Simulation summary

compound  symmetry  case  method  remark  result
scandium trialuminide  Pm-3m, no. 221  Pd substituting for Sc at the (111) coherent twin boundary, mirror twin, relative to the corresponding bulk site  r2SCAN (VASP)  not checked against measurements; the reference site may not be converged; a lower structure may be missing  site energy ΔE for 12-fold Al coordination, 0.0 Å from the central plane of the planar defect -0.087 eV; site energy ΔE for 12-fold Al coordination, 2.3 Å from the central plane of the planar defect -0.210 eV; site energy ΔE for 12-fold Al coordination, 4.7 Å from the central plane of the planar defect 0.054 eV
bare Ru(0001)  -  reaction [C3H8N]* + Hf(NMe2)4 → NMe2* + [C3H8N]Hf(NMe2)3* (Hf(NMe2)4 = tetrakis(dimethylamido)hafnium) at a full inhibitor layer of trimethylamine (bound by NMe3 → C3H8N* + ½ H2; 3.2 per nm²), less one molecule per cell,, 1.57 nm² cell  rev-vdW-DF2//r2SCAN+rVV10  not checked against measurements; from a constrained structure, not a true saddle  saddle-point energy relative to the isolated reactants 0.27 eV; activation energy Ea referenced to the adsorbed state 1.13 eV
iridium  Fm-3m, no. 225  C interstitial at the 60° 1/2⟨110⟩ dislocation, 1/2⟨110⟩(111) slip system, dislocation line along ⟨110⟩, one defect every 8.1 Å along the dislocation  RPBE on PBEsol geometries  the same calculation in r2SCAN missed its lab check in other metals  binding energy to the dislocation (positive = attractive) 1.36 eV
SnSe₂ monolayer supported on a polar α-In₂Se₃-like Ga₂Se₃ monolayer  -  1×1 on 1×1, polar layer lattice-matched by strain and polarized toward SnSe₂, contact on its tetrahedral side  rev-vdW-DF2 with spin-orbit coupling  not checked against measurements; rough, as the gap is nearly or fully closed  E_VBM − E_vac(top) at 0.29 of the way from Γ to M -5.451 eV; layer-resolved VBM weight (layer 1, numbered bottom to top) 100 %; layer-resolved VBM weight (layer 2, numbered bottom to top) 0.00 %; M-valley conduction band edge Ec relative to the vacuum level on the upper side -5.443 eV; fraction of the CBM state localized on layer 1 from the bottom 7 %; fraction of the CBM state localized on layer 2 from the bottom 93 %
a-Al₂O₃ between platinum (111) contacts  -  Pt atom (bonded to 9 Pt at 2.70 to 2.84 Å and 2 Al at 2.83 to 2.96 Å; in the electrode's outer plane) in a stack  LAK ΔSCF on r2SCAN geometries  atoms' shifts narrowly missed their lab check; one small model of the interface  relative Pt 4f binding energy (mean line inside the electrode set to zero) 0.01 eV
hydroxylated monoclinic ZrO₂(-111) with 4.5 bridging OH nm⁻²  -  HfCl4 adsorbed on a full inhibitor layer of ethanol (bound by EtOH + OH* → C2H5O* + H2O; 4.5 per nm²), simulation cell cross-section 1.33 nm²  rev-vdW-DF2//r2SCAN+rVV10  not checked against measurements  non-dissociative adsorption energy (negative if bound) -0.34 eV
the gas-phase ion-pair formation e⁻ + Zn(GeH3)Cl → ZnCl⁻ + GeH3⁺ + e⁻  -  -  PBE0-D3(BJ)//ωB97X-D3(BJ)  not checked against measurements  thermodynamic threshold (T = 0 K) 8.87 eV
the second intermediate in the aqueous cleavage of the Si-O bond of Si(OH)2F-OSiH3 (a cluster model of SiO2) by H3PO4 with H3O⁺  -  3 further explicit waters, etchant at 1 mol/L, its parts already together, associative path; at this point: adduct  B3LYP-D4/C-PCM  -  Si–O_LG distance (LG: leaving group) 1.755 Å
amorphous In-Ga-Zn-O (In:Ga:Zn = 2:2:1)  -  Ga atom (bonded to 5 O; 3.96 Å from the defect) at interstitial H (charge -1; as H on metal; nearest metals Ga at 1.8 Å, Zn at 1.9 Å, In at 2.0 Å, Ga at 3.3 Å and Zn at 3.7 Å)  r²SCAN  such values missed their lab check; a learned potential made the glass; usually not the lowest form at this charge  gallium-71 quadrupolar coupling C_Q 15.7 MHz; quadrupole asymmetry parameter η 0.76
CH₃CH(CH₃)NC(CH₃)NC(CH₂)CH₃/δ-Ni₂Si(100) (Ni-terminated, axes b < a < c)  -  -  RPBE//rev-vdW-DF2  the same calculation in rev-vdW-DF2 missed its lab check  energy of formation from CH₄(g), NH₃(g) and H₂(g) 9.06 eV
gaseous Si(SH)4  -  name: tetrakis(sulfanyl)silane  r2SCAN-D4//ωB97X-D3(BJ)  not checked against measurements  ionisation energy (vertical) 9.08 eV; adiabatic IE 8.79 eV; adiabatic EA 0.48 eV; E(neutral) − E(anion) at the anion's equilibrium geometry 2.02 eV
AlH(CH₃)Cl* → Al(CH₃)Cl* + H* on the Al-terminated θ-CuAl₂(001) surface  -  -  r2SCAN+rVV10//rev-vdW-DF2  this method puts whole depositions too far uphill  ΔEr (each adsorbed species calculated separately) 0.39 eV
wurtzite GaN with 25% Zn and 25% Hf on the cation sublattice  -  fully relaxed, single Ga₂₄Zn₁₂Hf₁₂N₄₈ SQS  r2SCAN+rVV10  -  crystal volume per cation-sublattice site 24.61 Å3; c/a 1.576; average internal structural parameter u 0.3853
non-crystalline In-Ga oxide of metal composition In:Ga = 3:1  -  O atom (neighbours In at 2.14 Å (which has 5 O), In at 2.18 Å (6 O), In at 2.29 Å (4 O), In at 2.34 Å (6 O); 2.76 Å from the defect) at an O vacancy (charge 0; the missing O was bonded to 3 In; nearest metals In at 1.7 Å, In at 2.0 Å, In at 2.1 Å, In at 3.7 Å and In at 3.7 Å), convolved with a 1 eV broadening function, energies calibrated on the observed peak of ZnO  r2SCAN with a full core hole  such values missed their lab check; a learned potential made the glass; the structure isn't a minimum in HSE06; it may ionize in a larger cell  oxygen K-edge XAS onset (0.25 Mb cross-section threshold) 531.19 eV; spectral centroid Ec of the oxygen K-edge absorption in the range 528 to 548 eV 537.62 eV; O K-edge XAS peak position (1st of 3 peaks) 533.3 eV; energy of the 2nd of 3 peaks in the O K-edge XANES 535.3 eV; O K-edge photoabsorption peak location (no. 3 of 3) 537.3 eV
beta-silicon nitride  -  P–vacancy complex (P_Si–Vac_N), charge -3, spin 1/2, on the N site with 3 Si at a mean 1.74 Å, about Cs symmetry, nucleus: Si with 4 N at 1.72 to 1.74 Å, 4.52 Å from the atom with the most spin, mean of 2 alike  DD-PBE0 on HSE06 geometries  its atoms moved far from the named sites; the isotropic part lacks core polarization  ²⁹Si isotropic hyperfine coupling constant -15.3 MHz; anisotropic HF interaction constant b for ²⁹Si (defined by A∥ = a + 2b) -1.12 MHz
amorphous SiO2 with 4.1 OH per nm²  -  MoO2Cl2 adsorbed on a full inhibitor layer of acetylacetone (enol) (bound by Hacac → C5H7O2* + H*; 0.7 per nm²), 1.45 nm² cell, gas at 10 Pa  transition-state theory on HSE06-D3(BJ)//r2SCAN+rVV10  not checked against measurements; one patch of a glass that a learned potential made; the slab has a lower form; with estimated vibrations  log₁₀ of the equilibrium fractional surface coverage of the undissociated molecule at 400 °C, reactions excluded -5.3
atomic F adsorbed on Si-terminated hexagonal MoSi2(10-11)  -  -  rev-vdW-DF2  this method missed its lab check  binding energy to the surface (negative if bound) -5.12 eV; ΔE_form (ref. HF(g) and H₂(g)) -1.23 eV
clean NiSi(010) (Pnma setting, b the shortest axis)  -  P atom (in Cl2P; bonded to 2 Cl, and to 2 Si of the surface) of reacted PCl3 (split into Cl2P (on Ni and Si) and Cl (on Si)), surface concentration Γ = 0.89 nm⁻²  r2SCAN ΔSCF on r2SCAN+rVV10 geometries  not checked against measurements; the thin slab distorts; the surface is metastable, as it has a lower form; other products may be lower  P 2p3/2 BE shift from P with 3 bonded Cl neighbors in PCl₃ vapor (WF of the adsorbate-free surface added) -3.93 eV; initial-state contribution to ΔCEBE(P 2p3/2) w.r.t. P bonded to 3 Cl in an isolated PCl₃ molecule, with the work function φ of the adsorbate-free slab added -0.34 eV; relaxation contribution to the P 2p3/2 chemical shift relative to P bonded to 3 Cl in the free PCl₃ molecule, after addition of the adsorbate-free substrate's work function -3.59 eV
N_O defect in a-In-Ga-Zn-O with a cation ratio of In:Ga:Zn = 2:3:1  -  -  HSE  a learned potential made the glass; not checked against measurements, and a related check on crystals missed  spread (1σ) of the +1/-1 defect transition level over sites 0.26 eV; SD over sites of the (+1/-1) CTL above the VBM 0.24 eV
dissociation of an isolated SiHClI₂ molecule into SiHClI and I⁻ upon capture of a free electron  -  -  CCSD(T)//ωB97X-D3(BJ)  not checked against measurements  thermodynamic threshold (T = 0 K) 0.06 eV
the reaction Mo(C6H6)2* → Mo(cyclo[CCHCHCHCHCH])(C6H6)* + H* on Mo(110) precovered with 11.4 H per nm²  -  1.75 nm² cell  harmonic transition-state theory on optB88-vdW//rev-vdW-DF2  the same calculation in rev-vdW-DF2 missed its lab check on clean surfaces' barriers; the barrier may be too high, as the path starts above the reactants' lowest state; any barrier to entering the layer is left out; may be too fast, as any rise to the separated fragments isn't counted  log₁₀ of the reaction probability per gas-surface collision at 300 °C, without blocking by the layer 0.0
rutile TiO2  P42/mnm  Zn on Ti's site  r²SCAN  this charge state isn't settled  on-site magnetic moment of Zn in the +1 charge state, integrated over the PAW sphere 0.04 μB
gaseous Ru(CO)3  -  name: tricarbonylruthenium  binary-encounter-Bethe (BEB) theory on Hartree-Fock orbitals with an ωB97M-V threshold  not checked against measurements; Hartree-Fock's electronic state may differ from DFT's  50 eV total electron ionisation (EI) cross-section 11.9 Å²; 70 eV total electron ionisation (EI) cross-section 13.1 Å²; 100 eV total electron ionisation (EI) cross-section 13.3 Å²; 200 eV total electron ionisation (EI) cross-section 11.3 Å²; 500 eV total electron ionisation (EI) cross-section 7.03 Å²; 1000 eV total electron ionisation (EI) cross-section 4.37 Å²
vitreous Si₄O₅N₂  -  reaction Si-N + HF → Si-F + H-N of one molecule with one Si-N bond, min. found across such bonds  rev-vdW-DF2 on r2SCAN+rVV10 geometries  barely checked against measurements; a learned potential made the glass; probably about 0.2 eV too low, to judge by coupled cluster on molecules; the attacked bond doesn't fully break  ΔE‡ (relative to the separated gas molecule and glass) -0.24 eV